Calculated properties

Calculations on monoclinic Ga2Ti7O6 (gallium titanium oxide) (space group C2/m) with r2SCAN meta-GGA yield an O rms displacement from equilibrium along a, ⟨u_a²⟩^(1/2), at 298 K of 0.066 Å, a u_rms(O) along b at 298 K of 0.068 Å and an O c-axis RMS displacement at 298 K of 0.066 Å. Calculations on rhombohedral Mg2FeSbO6 (space group R3) with r²SCAN+U yield a Mg c-axis RMS displacement at 298 K of 0.073 Å, a u_rms of Mg perpendicular to c at 298 K of 0.068 Å, a Fe c-axis RMS displacement at 298 K of 0.063 Å, a u_rms of Fe perpendicular to c at 298 K of 0.061 Å, a Sb c-axis RMS displacement at 298 K of 0.052 Å and a u_rms of Sb perpendicular to c at 298 K of 0.050 Å. With r²SCAN+U, we obtain for triclinic BaCr2(P2O7)2 (space group P-1) a Ba rms displacement from equilibrium along a, ⟨u_a²⟩^(1/2), at 298 K of 0.117 Å, a u_rms(Ba) along b at 298 K of 0.084 Å, a Ba c-axis RMS displacement at 298 K of 0.127 Å, a Cr rms displacement from equilibrium along a, ⟨u_a²⟩^(1/2), at 298 K of 0.061 Å, a u_rms(Cr) along b at 298 K of 0.058 Å and a Cr c-axis RMS displacement at 298 K of 0.065 Å. Calculations on triclinic CoNi7Si8 (cobalt nickel silicide) (space group P-1) with r2SCAN meta-GGA yield a Co rms displacement from equilibrium along a, ⟨u_a²⟩^(1/2), at 298 K of 0.058 Å, a u_rms(Co) along b at 298 K of 0.056 Å, a Co c-axis RMS displacement at 298 K of 0.067 Å, a Ni rms displacement from equilibrium along a, ⟨u_a²⟩^(1/2), at 298 K of 0.062 Å, a u_rms(Ni) along b at 298 K of 0.062 Å and a Ni c-axis RMS displacement at 298 K of 0.070 Å. Calculations on monoclinic SrMgB2O5 (space group P21/c) with r2SCAN meta-GGA yield a B rms displacement from equilibrium along a, ⟨u_a²⟩^(1/2), at 298 K of 0.095 Å, a u_rms(B) along b at 298 K of 0.075 Å, a B c-axis RMS displacement at 298 K of 0.073 Å, an O rms displacement from equilibrium along a, ⟨u_a²⟩^(1/2), at 298 K of 0.121 Å, a u_rms(O) along b at 298 K of 0.085 Å and an O c-axis RMS displacement at 298 K of 0.084 Å. Calculations on orthorhombic YAl intermetallic (space group Cmcm) with r2SCAN meta-GGA yield an Y rms displacement from equilibrium along a, ⟨u_a²⟩^(1/2), at 298 K of 0.092 Å, a u_rms(Y) along b at 298 K of 0.086 Å, an Y c-axis RMS displacement at 298 K of 0.097 Å, an Al rms displacement from equilibrium along a, ⟨u_a²⟩^(1/2), at 298 K of 0.102 Å, a u_rms(Al) along b at 298 K of 0.092 Å and an Al c-axis RMS displacement at 298 K of 0.086 Å. With r²SCAN+rVV10, we obtain for triclinic C8H10N4NiO6S2 (space group P-1) a H rms displacement from equilibrium along a, ⟨u_a²⟩^(1/2), at 298 K of 0.177 Å, a u_rms(H) along b at 298 K of 0.176 Å, a H c-axis RMS displacement at 298 K of 0.145 Å, a S rms displacement from equilibrium along a, ⟨u_a²⟩^(1/2), at 298 K of 0.122 Å, a u_rms(S) along b at 298 K of 0.137 Å and a S c-axis RMS displacement at 298 K of 0.092 Å. Calculations on monoclinic europium trichloride (space group P21/m) with r²SCAN+rVV10 yield a Eu rms displacement from equilibrium along a, ⟨u_a²⟩^(1/2), at 298 K of 0.113 Å, a u_rms(Eu) along b at 298 K of 0.095 Å, a Eu c-axis RMS displacement at 298 K of 0.109 Å, a Cl rms displacement from equilibrium along a, ⟨u_a²⟩^(1/2), at 298 K of 0.117 Å, a u_rms(Cl) along b at 298 K of 0.116 Å and a Cl c-axis RMS displacement at 298 K of 0.116 Å.